Simulation summary

crystal & space group & case & functional & remark & result \\
\hline
AgCuSn$_{4}$ & P4/mmm, No. 123 & - & LDA & - & lowest zone-centre optic mode frequency (negative when imaginary) 51.15 1/cm \\
Ca$_{2}$Cu$_{2}$Sn & Cmmm, No. 65 & - & PBEsol & - & formation energy from the elements -0.3 eV per atom \\
TaNbCu₃Al₃ & P4mm, no. 99 & (001)-plane biaxial strain: +3% & PBEsol & - & lowest zone-centre optic mode frequency (negative when imaginary) 111.2 1/cm \\
Al$_{2}$ScZn & F$\bar{4}$3m, No. 216 & on the lattice of Mg2ScZn & r2SCAN & doubtful & average DOS within approximately ±0.2 eV of the Fermi level 0.719 states/eV per atom; ⟨v$_{F}$⟩ 6.257 10⁵ m/s \\
Ag$_{2}$CdZrTe$_{4}$ & I$\bar{4}$2m, No. 121 & - & TM & - & formation energy from the elements -0.2 eV per atom \\
AlB3NAs3 & Pm & - & GFN1-xTB (tight binding) & - & average DOS within approximately ±0.2 eV of the Fermi level 0.237 states/eV per atom \\
Hf5Pd & P4/mmm & - & PBEsol & - & K$_{0}$ 123 GPa \\
Mg$_{2}$YCo$_{2}$ & I4/mmm, No. 139 & - & PET-OMat-S (machine-learned potential) & - & elastic constant C$_{44}$ 28.77 GPa; Voigt-Reuss-Hill Poisson ratio ν$_{VRH}$ 0.330; polycrystalline longitudinal elastic wave velocity v$_{l}$ 4.851 km/s; S-wave velocity of the polycrystalline material 2.446 km/s; Debye temperature from elastic constants 309.7 K \\